At the r²SCAN+rVV10//rev-vdW-DF2 level, the reaction CH2C(O)CHCO* → CH2C(CH)O* + CO* on Ru(0001) (remark: the same calculation in rev-vdW-DF2 missed its lab check) shows an activation barrier relative to the adsorbed reactant of 0.96 eV.
According to optB88-vdW//rev-vdW-DF2, dissociation of adsorbed cyclo[C(CH2CH3)CH2CH2CH2CHCH] into cyclo[C(CH2CH3)CH2CH2CHCHCH]* and H* on Mo(111) (remark: the same calculation in rev-vdW-DF2 missed its lab check) has an activation barrier relative to the adsorbed reactant of 0.28 eV.
According to optB88-vdW//rev-vdW-DF2, the reaction CH3CHCHC* → CH3CCHC* + H* on Rh(111) (remark: the same calculation in rev-vdW-DF2 missed its lab check) has an activation barrier relative to the adsorbed reactant of 0.67 eV.